Computed values

Formula, Space group, Case, Functional, Result
tetragonal Mo₅Nb₄, I4/mmm, "Zr-for-Nb substitution, substitution level 1/12", r2SCAN, DOS near EF (about ±0.4 eV) 0.613 states/eV per atom
Ta4GaTe4Se4, F-43m, -, BEEF-vdW, DOS near EF (about ±0.4 eV) 0.598 states/eV per atom
monoclinic Zn₅AuNi₆, P2/m, "neutral Zn vacancy defect (next to 2 Au, 8 Ni and 2 Zn), 24-site supercell", r2SCAN, DOS near EF (about ±0.4 eV) 0.588 states/eV per atom
CuSn₃O₄, -, "F-for-O substitution (next to 4 Sn) in a sheet, substitution level 1/16", LDA, DOS near EF (about ±0.4 eV) 0.158 states/eV per atom
hexagonal Al₅Rh₂, P6₃/mmc, -, HSE06, DOS near EF (about ±0.4 eV) 0.112 states/eV per atom
monoclinic Mo₃WP₆As₂, Cm, "Se-for-P substitution (site 2 of 6), substitution level 1/18", r2SCAN+D3(BJ), DOS near EF (about ±0.4 eV) 0.168 states/eV per atom
rhombohedral Cu₂V₆TiTa₃, R3m, -, SG4, DOS near EF (about ±0.4 eV) 1.173 states/eV per atom
orthorhombic Ba₅SbP₂, Fmmm, "Te-for-P substitution, substitution level 1/8", r2SCAN, DOS near EF (about ±0.4 eV) 0.579 states/eV per atom
delafossite PdCoO2, R-3m, "B substituting for Co, 1 in 7", r2SCAN+rVV10, DOS near EF (about ±0.4 eV) 0.194 states/eV per atom
Sc3ZnAl2, P4/mmm, -, rev-vdW-DF2, DOS near EF (about ±0.4 eV) 0.585 states/eV per atom
Ir7Al, Fm-3m, -, HSE12, DOS near EF (about ±0.4 eV) 0.477 states/eV per atom
tetragonal Sn₃GaPd₄Y₂, P-4m2, "neutral Pd vacancy defect (site 3 of 3), 30-site supercell", r2SCAN, DOS near EF (about ±0.4 eV) 0.506 states/eV per atom
Ta₂Se, -, "neutral Ta vacancy defect (13-fold site) in a sheet, 54-site supercell", r2SCAN, DOS near EF (about ±0.4 eV) 0.501 states/eV per atom
rhombohedral NiCu₄ZnSe₈, R3m, -, r2SCAN, DOS near EF (about ±0.4 eV) 0.737 states/eV per atom; mixing enthalpy with respect to F-43m Zn₅NiSe₈ and F-43m Cu₅NiSe₈ 3.666 meV/atom
trigonal SnSc₃CN, P-3m1, -, r2SCAN, DOS near EF (about ±0.4 eV) 0.342 states/eV per atom
SnGe3Si10, R3m, "neutral Sn-on-Si antisite (site 9 of 10), 42-atom cell", HSE06, DOS near EF (about ±0.4 eV) 0.048 states/eV per atom